Computed values

Within vdW-DF, ZrVS4 (space group P-6m2) (remark: doubtful) is found to have a density of states within about 0.2 eV of the Fermi level of 0.139 states/eV per atom and a spin polarisation near the Fermi level of 60.64 %.
Within PET-OMat-S (machine-learned potential), hexagonal CoIn2TiN4 (space group #187) is found to have a shear modulus (Hill average) of 31.84 GPa, a Young's modulus (Hill average) of 88.49 GPa, an elastic constant C11 of 196.6 GPa, an elastic constant C12 of 124.6 GPa, an elastic constant C13 of 107.0 GPa and an elastic constant C33 of 151.7 GPa.
NiCoIn (space group P63/mmc) was studied in GGA-PBE, where its density equals 9.105 g/cm³, its mean distance to the nearest neighbour equals 2.537 Å, its lattice constant a equals 4.348 Å, its lattice constant c equals 5.178 Å and its mean distance from the Co site to its 11 nearest neighbours equals 2.696 Å.
Within GGA-PBE, Pb2SeS (space group P4/mmm) (+1.6% uniaxial strain along [001]) is found to have a mean transverse strain of -0.174 %.
Within LDA, orthorhombic FeTeO4 (space group #65) (remark: not the ground state; doubtful: it includes the strain energy of another functional's geometry) is found to have an energy of formation of -1.31 eV per atom.
cubic perovskite YAlO3 was studied in MACE-MPA-0 (machine-learned potential), where its energy of formation equals -3.34 eV per atom. As measured, YAlO3 (perovskite, Pnma) has a formation enthalpy of -1813.4 kJ/mol (298 K).
rhombohedral BiInSe2Te (space group #160) was studied in PBE+D3 (remark: doubtful: it includes the strain energy of another functional's geometry), where its energy of formation equals -0.37 eV per atom.
Within PBE+D3(BJ), trigonal Ga4TeSe3 (space group #156) (+1.2% uniaxial strain along [11-20]) is found to have a mean transverse strain of -0.271 %.
Within PBE+D3(BJ), rhombohedral NaHP2O6 (space group #155) is found to have an energy of formation of -1.33 eV per atom.
Within mBJ, trigonal YLaAl2O6 (space group #164) is found to have a computed band gap of 4.94 eV.
Within PET-OMAD-S (machine-learned potential), monoclinic YSc2Al3N6 (space group #12) is found to have a shear modulus (Hill average) of 139.7 GPa, a Young's modulus (Hill average) of 338.8 GPa, a Poisson's ratio (Hill average) of 0.212, a longitudinal speed of sound in a polycrystal of 9.152 km/s, a transverse speed of sound in a polycrystal of 5.531 km/s and an elastic Debye temperature of 833.5 K.
β-tin Si (space group I41/amd) (+4.5% uniaxial strain along [110], other dimensions held) was studied in GGA-PBE, where its density of states within about 0.2 eV of the Fermi level equals 0.365 states/eV per atom, its mean Fermi velocity equals 12.68 10⁵ m/s, its energy relative to the unstrained cell equals 20.64 meV/atom and its uniaxial stress, positive in tension equals 8.961 GPa.